Compound	Space group	Functional	Remark	Bulk modulus B_0 [GPa]
GaAl7Sb8	P3m1	PET-OMAD-S (machine-learned potential)	-	51
monoclinic Ge₂I₆Mn	#12	rVV10	-	20
La2PSb	P4/mmm	hybrid DFT (HSE06)	-	64
Mn2OsSi	Pmmm	DFT (PBEsol)	doubtful	260
YPd2CuGa2	P-3m1	PET-OMat-S (machine-learned potential)	-	99
orthorhombic Al₂Hf	#65	DFT (PBEsol)	-	114
monoclinic Ag₂AsGe₄Sb₅	#8	DFT (PBEsol)	-	54
Y2InAlN4	P3m1	DFT (PBEsol)	-	129
monoclinic CaCdI₂O₂Pb	#8	MACE-MPA-0+D3(BJ) (machine-learned potential)	-	34
GaSnSb	P-3m1	SevenNet-l3i5 (machine-learned potential)	-	30
tetragonal AlPt₅Sn	#123	PET-OMat-S (machine-learned potential)	-	170
trigonal S₂Se₅TeTi₄	#156	rVV10	-	37
monoclinic SSb₂Se₂	#12	MACE-MPA-0+D3(BJ) (machine-learned potential)	doubtful: it relaxed to a cell whose proportions differ from the given one's by over 8%	21
orthorhombic LuO₄Sb	#65	DFT (PBEsol)	-	178
orthorhombic Mg₄S₃Se₂Sn	#44	DFT (r2SCAN)	-	68
cubic AlCaGaSr	#216	HSEsol	-	36